Within DFT-r2SCAN, non-polar orthorhombic (Pbcn) HfO2 with Gd on 3.12% of the cation sites and Nb on 3.12% of the cation sites (stress-free, one quasi-random Hf30GdNbO64 cell) (remark: not checked against measurements) is found to have a shortest lattice parameter of the pseudocubic cell of 4.918 Å, an intermediate pseudocubic lattice parameter of 5.227 Å and a longest cell edge in the pseudocubic setting of 5.744 Å. Within DFT-HSE06, an interstitial Li atom in monoclinic hafnium oxide (#14) (charge 0, spin 1/2, about C1 symmetry, nucleus: Hf with 7 O at 2.05 to 2.23 Å, 3.3 Å from the atom with the most spin) (remark: hardly checked against measurements for such a metal; this charge is never the stable one; the orbital term is left out, and may be large; the isotropic part lacks core polarization) is found to have a Hf-177 isotropic HFCC of 16.8 MHz and a ¹⁷⁷Hf anisotropic hyperfine parameter b (A∥ = a + 2b) of -0.84 MHz. Within harmonic transition-state theory on optB88-vdW//rev-vdW-DF2, BCl₃(ads) → BCl₂(ads) + Cl(ads) on the Mo(110) surface (remark: the same calculation in rev-vdW-DF2 missed its lab check on barriers) is found to have a log₁₀ of the forward rate constant kf (s⁻¹) at 200 °C of 12.4, a log₁₀ of the forward rate constant kf (s⁻¹) at 300 °C of 12.5, a log₁₀ of the forward rate constant kf (s⁻¹) at 400 °C of 12.6, a log10 of the backward rate constant in site⁻¹ s⁻¹ at 300 °C and unit coverages of 3.9 and a log10 γ at 300 °C, γ = reaction probability per gas-surface collision of 0.0. Within harmonic transition-state theory on optB88-vdW//rev-vdW-DF2, CH₃N(CH₂)CH₂(ads) → CH₃N(CH)CH₂(ads) + H(ads) on the Ni(111) surface (remark: the same calculation in rev-vdW-DF2 missed its lab check on barriers) is found to have a log₁₀ of the forward rate constant kf (s⁻¹) at 200 °C of 8.0, a log₁₀ of the forward rate constant kf (s⁻¹) at 300 °C of 8.9, a log₁₀ of the forward rate constant kf (s⁻¹) at 400 °C of 9.6 and a log10 of the backward rate constant in site⁻¹ s⁻¹ at 300 °C and unit coverages of 7.5. Within ωB97M-V//ωB97X-D3(BJ), gaseous Mn(EtCp) (name: (ethylcyclopentadienyl)manganese) is found to have a contribution of manganese 4s atomic orbitals to the molecular orbital holding the excess electron in the relaxed anion of 87 %, a residual weight of the relaxed anion's extra-electron orbital after projecting out the occupied free-atom shells of 9 % and a r.m.s. radius of the attached electron's orbital in the geometry-optimised anion of 2.3 Å. An O atom (bonded to 1 Ga and 3 Zn; 3.82 Å from the defect) at interstitial H (charge -1; as a hydroxyl; nearest metals In at 2.5 Å, In at 2.5 Å, In at 2.8 Å, Zn at 2.8 Å and In at 3.0 Å) in melt-quenched amorphous InGaZnO₄ (quench rate 270 K/ps) was studied in LAK on r²SCAN geometries (remark: such values missed their lab check; a learned potential made the glass; metals trap two of the electrons, and in HSE06 such forms are almost never as stable as charge +1), where its NQCC C_Q for ¹⁷O equals 1.84 MHz. a free-standing (011) film of 8 cation layers cut from polar orthorhombic (Pca21) Hf0.5Zr0.5O2 (polar axis c, Hf and Zr in alternate planes, with 3 H2O taken up on each face and 1 × (H⁺ taken off on the positive face and H⁺ added on the negative face) per 37 Å² cell) was studied in r²SCAN+rVV10 (remark: not checked against measurements), where its average cation–H₂O bond length for 1-fold coordinated H₂O on the positive polar surface equals 2.16 Å and its average Bader charge of H₂O coordinated to 1 cation on the positively polarized surface equals 0.01 e. Within transition-state theory on ωB97M-V//r²SCAN+rVV10, the etch step (*Si)3SiH + CF2(g) → (*Si)2SiH-CF2-*Si (CF2 inserting into the Si-Si back bond) on Si(111):H with one H per top Si (1.15 nm² surface cell) (remark: r2SCAN+rVV10 missed its lab check on barriers) is found to have a base-10 logarithm of the forward rate per unoccupied site in s⁻¹, from the gas at 1 Torr, 25 °C of -14.4, a base-10 logarithm of the forward rate per unoccupied site in s⁻¹, from the gas at 1 Torr, 250 °C of -7.8, a base-10 logarithm of the forward rate per unoccupied site in s⁻¹, from the gas at 1 Torr, 600 °C of -4.2 and a base-10 logarithm of the forward rate constant in s⁻¹ at 25 °C, with the adsorbed state as the initial state of -6.1. Within BEEF-vdW on rescaled rev-vdW-DF2 geometries, one nickel atom incorporated on the silicon sublattice of CoSi at 3.0 Å below the Co/Si-terminated (100) face (remark: the same calculation in rev-vdW-DF2 missed its lab check on pure metals; the clean slab may be magnetic) is found to have an E_f(Ni_Si) referenced to solid Si and FM bulk Ni of 1.59 eV. Within r²SCAN+rVV10 on rescaled PBEsol geometries, the step along [0001] on the (10-10) surface of Ru (P63/mmc) (unreconstructed, terrace ending in a close pair of planes, one layer high, from the vicinal (2-1-10) surface with terraces 4.0 Å wide, second lowest-energy edge termination in PBEsol, whose least coordinated atom is Ru with 5 neighbours) (remark: such dipoles came out smaller than the few measured ones) is found to have a step-edge dipole p_step per unit cell along the step (positive if the work function drops) of 0.344 D. An O atom (bonded to 3 In; 3.03 Å from the defect) at an O vacancy holding one H (charge +1; as H on metal; the missing O was bonded to 3 In and 1 Zn; nearest metals In at 2.0 Å, In at 2.4 Å, In at 2.5 Å, Zn at 2.9 Å and In at 3.4 Å) in amorphous mixed oxide of indium, gallium and zinc in the atomic proportions 5:1:3 was studied in HSE06 on r²SCAN geometries (remark: such values missed their lab check; a learned potential made the glass; the structure isn't a minimum in HSE06), where its NQCC C_Q for ¹⁷O equals 4.99 MHz. Within harmonic transition-state theory on RPBE//rev-vdW-DF2, the reaction IrCl(CO)3* + H* → Ir(CO)3* + HCl* on Si-terminated IrSi(011) (axes b < a < c) (remark: the barrier may be too low, as DFT didn't follow the whole path; a much lower path may exist) is found to have a log₁₀(k1/s⁻¹), forward step, per site with θ = 1 for each adsorbed reactant, T = 200 °C of 1.0, a log₁₀(k1/s⁻¹), forward step, per site with θ = 1 for each adsorbed reactant, T = 300 °C of 3.2, a log₁₀(k1/s⁻¹), forward step, per site with θ = 1 for each adsorbed reactant, T = 400 °C of 4.8 and a log10 of the backward rate constant in site⁻¹ s⁻¹ at 300 °C and unit coverages of 8.0. CoCp(CO)2 adsorbed on Si-terminated CoSi2(111) precovered with 1.3 Co(Cp) per nm² (surface cell area 1.49 nm²) was studied in rev-vdW-DF2 (remark: an adsorbed state may be short-lived), where its net QTAIM charge on the adsorbate equals -0.44 e, its work function change upon adsorption, ΔΦ equals -0.18 eV and its ω_max of the adsorbate (harmonic) equals 3159 cm-1. Within DFT-r2SCAN, layered hexagonal (held flat) AlN with Sc on 25% of the cation sites (clamped to the wurtzite phase's (0001) plane at -2% biaxial strain, one quasi-random Al36Sc12N48 cell) (remark: not checked against measurements) is found to have an energy relative to the wurtzite film of 445.5 meV per formula unit. Within transition-state theory on r²SCAN+rVV10, the reaction C4H11OSi* + H2O → SiMe3(OMe) + OH* at a full inhibitor layer of methoxytrimethylsilane (bound by SiMe3(OMe) → SiC4H11O* + ½ H2; 2.7 per nm²) on W(110) (clean surface) (at a gas pressure of 10 Pa, in a 1.48 nm² simulation cell) (remark: this method missed its lab check on layers' densities and losses; some of the layer's molecules broke further as it was packed) is found to have an Arrhenius activation energy Ea with the adsorbed state as initial state, T = 250 °C of 0.55 eV, a log10(A / s⁻¹) for the reaction from the adsorbed state at 250 °C of 11.2, a common logarithm of the forward reaction rate coefficient (per second, from the adsorbed state) at 250 °C of 5.9, a log10(k_−1/s⁻¹) for the reverse step at 250 °C of 1.7 and a log10 of the reaction probability at 250 °C of -6.3. Within rev-vdW-DF2, the fragmentation of Rh(111)-bound SiHOC(CF₃)(CHC(CF₃)(O)) into SiH and hexafluoroacetylacetonate (hfac) adsorbates (hfac: hexafluoroacetylacetonate) (remark: this method missed its lab check) is found to have an intrinsic activation energy of the surface step, from the adsorbed reactant of 0.62 eV.